| formula | symmetry | case | functional | remark | result |
|---|---|---|---|---|---|
| sapphire (aluminum oxide) | - | Va_O-Y_Al complex, net spin moment: 1 μB for charge +1, 0 μB for charge 0 | HISS | such values missed their lab check | ΔE_rel at q = +1, initial geometry q = 0 1.54 eV; electron–phonon coupling strength (Huang–Rhys factor) in charge state +1, from the geometry of charge state 0 23; effective phonon frequency ħΩ for charge state +1 in the +1/0 configuration coordinate diagram 60 meV; ΔE_rel at q = 0, initial geometry q = +1 1.50 eV; electron–phonon coupling strength (Huang–Rhys factor) in charge state 0, from the geometry of charge state +1 22; effective phonon frequency ħΩ for charge state 0 in the +1/0 configuration coordinate diagram 61 meV |
| the gas-phase protolysis Hf(NH2)2Cl2 + NH3 → Hf(NH2)3Cl + HCl | - | - | ωB97X-D3(BJ) | - | Hf–Cl bond distance (reacting bond, first reactant) 2.36 Å; Mayer bond order of the reacting Hf-Cl bond in the first reactant 1.07; atomic charge of Hf in the first reactant from Hirshfeld population analysis 0.73 e; reacting H-N bond distance in reactant 2 1.01 Å; Mayer bond order in reactant 2 of the H–N bond involved in the reaction 1.00 |
| magnesium zinc oxide MgZnO2 | Pmc2_1, no. 26 | point defect Ta_i, ordered alloy, at the chemical-potential limit that minimizes the defect formation energy, μ_Ta = -3.13 eV referenced to the element | r2SCAN with HSE06 band edges | a lower state may be missing; the host itself is unstable; the chemical potentials are unsure; an unsure finite-size correction; not checked against measurements | ΔEf(q = +3) with the Fermi energy at the VBM -1.71 eV; ΔEf(q = +2) with the Fermi energy at the VBM 2.01 eV |
| amorphous SiO2 surface with 4.1 OH groups per nm² | - | band of the O-C stretch of CH3 bonded to O (3 modes per cell) at the reacting site after the step O-H* + Si(nPr)(OMe)3 → O-Si(nPr)(OMe)2* + MeOH, 1.5 nm² supercell | r2SCAN+rVV10 | such values missed their lab check in r2SCAN+rVV10; one small patch, and a learned potential made the glass; the product may have lower forms | harmonic wavenumber of the lowest mode in the band 1079 cm⁻¹; harmonic wave number of the uppermost mode in the band 1105 cm⁻¹; harmonic vibrational wavenumber for light polarised along the surface normal 1100 cm⁻¹; harmonic vibrational wavenumber for polarisation in the surface plane 1092 cm⁻¹ |